HISS gives TiRh5 (Cmmm) (-2% uniaxial strain along [001]) a density of states within about 0.2 eV of the Fermi level of 0.573 states/eV per atom, an energy relative to the unstrained cell of 5.247 meV/atom and a uniaxial stress, positive in tension of -6.022 GPa.
HISS predicts that InO2Ta (R-3m, No. 166) has a lowest optical phonon at the zone centre (negative if imaginary) of 41.89 cm⁻¹.
PET-MAD-S 1.6 (machine-learned potential) predicts that Ta2V2CN (P-3m1) has a volume of 12.2 Å³ per atom.
DFT-LDA gives Al2Pt5Zn (Cmmm, No. 65) (remark: doubtful: it includes the strain energy of another functional's geometry) an energy of formation of -0.79 eV per atom.
TM gives Ag2AsS3 (Imm2, No. 44) (remark: doubtful: it relaxed to a cell whose proportions differ from the given one's by over 8%) a density of states within about 0.2 eV of the Fermi level of 0.505 states/eV per atom.
GGA-PBEsol gives GaInSSe2TeZn (P1, No. 1) a longitudinal speed of sound in a polycrystal of 3.526 km/s, a transverse speed of sound in a polycrystal of 1.990 km/s and an elastic Debye temperature of 222.3 K.
HSE gives AlGaPSb (R3m, No. 160) a mean electron mass of 0.31 electron masses.
GGA-PBEsol predicts that ordered PtIn0.5Ga0.5 (P4/mmm, No. 123) (remark: without LO-TO splitting) has a top optical phonon of 185 cm⁻¹.
GGA-PBEsol predicts that NbV3 (P4/mmm, No. 123) (using the V3W cell parameters) has a resistivity at 300 K of 29.2 μΩ cm.
rev-vdW-DF2 gives AsLa2Pd2Si (P-6m2, No. 187) a density of states within about 0.2 eV of the Fermi level of 0.561 states/eV per atom.
r²SCAN predicts that CuRh2Zn3 (Cmmm, No. 65) (remark: without LO-TO splitting) has a top optical phonon of 256 cm⁻¹.
MACE-MPA-0 (machine-learned potential) predicts that chalcopyrite cadmium germanium diphosphide (-2% biaxial strain parallel to (110)) has an energy relative to the unstrained cell of 5.854 meV/atom and a mean in-plane stress, positive in tension of -2.025 GPa.